DFT results

- ScTaB₂(100) surface [#31], 6.3 Å slab: GGA-PBEsol average DOS within approximately ±0.2 eV of the Fermi level 0.417 states/eV per atom